First-principles data

[r2SCAN] rhodium germanide (RhGe) (space group Pnma, no. 62), (001) face, t_film = 6.5 Å: work function = 4.77 eV
[HSE06] intermetallic MgZn₂Al₂ (space group I4/mmm, no. 139), (100) face, t_film = 5.8 Å: work function = 4.11 eV
[r2SCAN] CaMn4Ge6 (space group I-42m), (001) surface, 13.1 Å film (remark: doubtful): work function = 4.70 eV
[r2SCAN+rVV10] Mg2Rh (space group I4/mmm), (110) surface, 8.9 Å film: work function = 4.15 eV